Computed values

- lutetia (space group Cmcm): PBEsol electron effective mass 0.63 electron masses
- CdAg2Br2I2 (space group P1): PBEsol (remark: without LO-TO splitting) highest zone-center phonon 170 cm⁻¹
- Ni3Pt2Pd3 (space group R3m), collinear AFM, moments changing sign from one (11-20) plane to the next: PBEsol density of states within about 0.4 eV of the Fermi level 1.864 states/eV per atom, largest spin moment on one atom 0.545 μB, energy relative to the ferromagnetic start 60.24 meV per Ni atom
- Au2Cu3 (space group R-3m): SevenNet-l3i5 (machine-learned potential) (remark: without LO-TO splitting) highest zone-center phonon 237 cm⁻¹
- NaBrF (space group I4/mmm): r²SCAN calculated smallest direct gap 1.432 eV
- CoNi (space group Pm-3m): r²SCAN formation energy 0.12 eV per atom
- InB2NAsP (space group Pm): HSE06 onset of strong absorption (10 per μm) 3.055 eV, reflectance at 589 nm 26.39 %, refractive index at 589 nm 3.111, extinction coefficient at 589 nm 0.059, refractive index at 193 nm 2.903, extinction coefficient at 193 nm 2.478
- Sc4NiPd2Zn (space group R-3m): PBEsol calculated band gap 0.00 eV
- C16H16N2S4 (space group P-1), 4 GPa: HSE06+D3 electron effective mass 1.63 electron masses
- BaAuRhP2 (space group I-4m2): PBEsol formation energy -0.62 eV per atom
- GaIn2KI4 (space group P2/m): HSE06 calculated smallest direct gap 1.946 eV
- TiWSr2O6 (space group C2/m): optB88-vdW density of states within about 0.2 eV of the Fermi level 0.283 states/eV per atom
- SnGa2Te (space group I-42d), uniaxially strained by +1.5% along [100]: HSE06 calculated smallest direct gap 0.539 eV
- Mg2As2O7 (space group P-1): PBEsol+U calculated band gap 2.95 eV
- Zr2HfSTe5 (space group Cm), -0.5% biaxial strain parallel to (001): r2SCAN+D3(BJ) longest distance from Te to its first shell of neighbours 2.928 Å, strain normal to the (001) plane 0.332 %
- NbPtCu4 (space group F-43m), +3.6% biaxial strain in the (001) plane: LDA density of states within about 0.2 eV of the Fermi level 0.608 states/eV per atom
- Mo2WS2Se2Te2 (space group P3m1), -2% biaxial strain parallel to (0001): rVV10 (remark: doubtful: the gap is so narrow that the bands may be crossed or inverted) calculated band gap 0.02 eV
- COS (space group R3m), +1% biaxial strain in the (10-10) plane: LDA (remark: doubtful) hole mass (harmonic mean over directions) 3.000 m_e
- NiRh2Cs2S4 (space group Cmme), -2.4% biaxial strain parallel to (001): TASK calculated band gap 0.40 eV
- ZnAuAs (space group P-42m): MACE-MPA-0 (machine-learned potential) formation energy -0.03 eV per atom
- CTe2 (space group Pa-3): LAK density of states within about 0.4 eV of the Fermi level 0.465 states/eV per atom
- yttrium antimonide (space group P4/mmm): PBEsol lowest optical phonon at the zone centre (negative if imaginary) 106.5 cm⁻¹
- Bi4CaSrO8 (space group Cm): rev-vdW-DF2 electron effective mass 0.47 electron masses
- W2Al2O7 (space group C2/m), 5 GPa: PBEsol calculated band gap 0.00 eV